DFT results

Within r2SCAN on HSE06 geometries, Sb on Si's site next to a vacancy of Si in diamond cubic Si [Fd-3m] (charge -2, spin 1/2, about D3d symmetry, nucleus: Si with 4 Si at 2.36 to 2.38 Å, 3.95 Å from the atom with the most spin, mean of 6 alike) (remark: probably depends on the cell's size; sensitive to the k-mesh; rough, as it's sensitive to the k-mesh; the isotropic part lacks core polarization) is found to have a ²⁹Si isotropic hyperfine coupling constant of -6.89 MHz and a ²⁹Si dipolar hyperfine coupling T (A∥ = a<sub>iso</sub> + 2T) of -1.13 MHz.